Computed values

ordered Sn$_{0.25}$Si$_{0.25}$Ge$_{0.5}$ (I2$_{1}$2$_{1}$2$_{1}$) | PBEsol | ΔE$_{mix}$ vs. P$\bar{4}$m2 SiGe$_{3}$ and P$\bar{4}$m2 Sn$_{3}$Si 19.89 meV/atom